formula & symmetry & method & Bader partial charge averaged over Au sites [e] & Bader partial charge averaged over Zn sites [e] \\
\hline
monoclinic Au-Zn compound Au4Zn5 & C2/m & r2SCAN & -0.64 & 0.51 \\